First-principles data

| Compound | Case | Functional | Remark | Result |
|---|---|---|---|---|
| rock-salt SrO with 2 Ba for Sr in 16 formula units | one quasi-random cell, stress-free, space group Fmmm | r²SCAN+rVV10 | not checked against measurements | average Ba bond length 2.674 angstrom; minimum first-shell bond length R_min of Ba 2.659 angstrom; Ba-site ECoN 6; maximum displacement of barium atoms from their ideal sites 0.01 angstrom; average Sr bond length 2.584 angstrom; minimum first-shell bond length R_min of Sr 2.511 angstrom |
| perovskite BaZrO3 with 1 In for Zr and 1 interstitial H in 8 formula units | lowest arrangement found, stress-free, space group Pm | r²SCAN+rVV10 | not checked against measurements | average Ba bond length 2.946 angstrom; minimum first-shell bond length R_min of Ba 2.794 angstrom; Ba-site ECoN 11.4; maximum displacement of barium atoms from their ideal sites 0.11 angstrom; average Zr bond length 2.100 angstrom; minimum first-shell bond length R_min of Zr 1.963 angstrom |